DFT results

amorphous In-Ga-Zn oxide (In:Ga:Zn = 3:1:2), Zn atom (with a share of the trapped electrons; neighbours O at 1.90, 2.08 and 2.35 Å; nearest metal Ga at 2.42 Å; 2.07 Å from the defect) at an O vacancy holding one H (charge -1; as H on metal; the missing O was bonded to 1 In, 1 Ga and 2 Zn; nearest metals Ga at 2.0 Å, Zn at 2.1 Å, Zn at 2.1 Å, In at 2.5 Å and Ga at 3.3 Å) by HSE06 on r²SCAN geometries (remark: such values missed their lab check; a learned potential made the glass; it may ionize in a larger cell; metals trap two of the electrons, and in HSE06 such forms are almost never as stable as charge +1; the sign means little, as η is near 1) -> C_Q(⁶⁷Zn) 34.3 MHz, electric field gradient asymmetry parameter 0.95
a-InGaZnO₄ (low density, 5.24 g/cc), Zn atom (bonded to 4 O and 1 H; to 4 O without the defect; 1.94 Å from the defect) at an O vacancy with one H 3.1 Å away (charge -1; as H on metal; the missing O was bonded to 1 In, 2 Ga and 1 Zn; the metals nearest to the vacant site are Zn at 1.6 Å, In at 2.0 Å, Ga at 2.3 Å, In at 3.2 Å and Ga at 3.4 Å) by LAK on r²SCAN geometries (remark: such values missed their lab check; a learned potential made the glass; it may ionize in a larger cell; metals trap two of the electrons, and in HSE06 such forms are almost never as stable as charge +1) -> C_Q(⁶⁷Zn) 39.7 MHz
amorphous Ga-Zn oxide (Ga:Zn = 1:5), Zn atom (bonded to 4 O; 2.45 Å from the defect) at interstitial H (charge -1; as a hydroxyl; nearest metals Zn at 2.3 Å, Zn at 2.3 Å, Zn at 2.4 Å, Zn at 2.4 Å and Zn at 2.5 Å) by DFT-r2SCAN (remark: such values missed their lab check; a learned potential made the glass; it may ionize in a larger cell; metals trap two of the electrons, and in HSE06 such forms are almost never as stable as charge +1; includes a lasting rearrangement of the glass) -> C_Q(⁶⁷Zn) 11.8 MHz, electric field gradient asymmetry parameter 0.53
amorphous In-Ga-Zn oxide (In:Ga:Zn = 1:1:2), Zn atom (bonded to 5 O; to 3 O without the defect; 3.83 Å from the defect) at an O vacancy (charge 0; the missing O was bonded to 2 In and 1 Ga; nearest metals Ga at 1.5 Å, In at 1.7 Å, In at 2.2 Å, Ga at 3.3 Å and Ga at 3.5 Å) by DFT-r2SCAN (remark: such values missed their lab check; a learned potential made the glass) -> C_Q(⁶⁷Zn) 25.9 MHz, electric field gradient asymmetry parameter 0.78
amorphous In-Ga-Zn oxide (In:Ga:Zn = 5:1:3), Zn atom (with a share of the trapped electrons; neighbours O at 1.98, 2.00 and 2.04 Å; nearest metal In at 2.58 Å; 2.99 Å from the defect) at interstitial H (charge -1; as a hydroxyl; nearest metals In at 2.5 Å, In at 2.6 Å, In at 2.6 Å, Ga at 2.7 Å and Zn at 3.0 Å) by HSE06 on r²SCAN geometries (remark: such values missed their lab check; a learned potential made the glass; it may ionize in a larger cell; metals trap two of the electrons, and in HSE06 such forms are almost never as stable as charge +1; the sign means little, as η is near 1) -> C_Q(⁶⁷Zn) -11.8 MHz, electric field gradient asymmetry parameter 0.98
amorphous In-Ga-Zn oxide (In:Ga:Zn = 2:1:3), Zn atom (bonded to 3 O; to 4 O without the defect; 1.89 Å from the defect) at an O vacancy (charge 0; the missing O was bonded to 3 In and 1 Zn; nearest metals Zn at 1.9 Å, In at 1.9 Å, In at 2.1 Å, In at 2.3 Å and Ga at 3.3 Å) by DFT-r2SCAN (remark: such values missed their lab check; a learned potential made the glass) -> C_Q(⁶⁷Zn) 20.5 MHz, electric field gradient asymmetry parameter 0.72
a-InGaZnO (In:Ga:Zn = 3:1:1), Zn atom (bonded to 4 O; to 5 O without the defect; 2.27 Å from the defect) at an O vacancy (charge +2; the missing O was bonded to 2 In, 1 Ga and 1 Zn; nearest metals Zn at 2.3 Å, In at 2.5 Å, In at 2.7 Å, Ga at 2.9 Å and In at 3.1 Å) by LAK on r²SCAN geometries (remark: such values missed their lab check; a learned potential made the glass) -> C_Q(⁶⁷Zn) 19.1 MHz
amorphous oxide of In and Zn in the atomic ratio 1:5, Zn atom (bonded to 3 O; to 4 O without the defect; 3.76 Å from the defect) at an O vacancy holding two H (charge +2; as one H on metal and a hydroxyl; the missing O was bonded to 4 Zn; nearest metals Zn at 1.7 Å, Zn at 2.0 Å, Zn at 2.2 Å, Zn at 2.6 Å and In at 3.1 Å) by DFT-r2SCAN (remark: such values missed their lab check; a learned potential made the glass; includes a lasting rearrangement of the glass) -> C_Q(⁶⁷Zn) 49.3 MHz, electric field gradient asymmetry parameter 0.18